{"compound": "monoclinic AcHO₂", "space_group": "P2₁/m, No. 11", "method": "HSE06", "formation energy [eV/atom]": -2.63}
{"compound": "monoclinic MgS₂Zn", "space_group": "Cm, No. 8", "method": "SG4", "remark": "doubtful: it includes the strain energy of another functional's geometry", "formation energy [eV/atom]": -1.01}
{"compound": "tetragonal BPd₄Pt₂Y₂", "space_group": "I4/mmm, No. 139", "method": "HSE06", "formation energy [eV/atom]": -1.09}
{"compound": "AlGa3Ge4Se4", "space_group": "Pm", "method": "PBEsol+D3(BJ)", "remark": "doubtful: it includes the strain energy of another functional's geometry", "formation energy [eV/atom]": -0.35}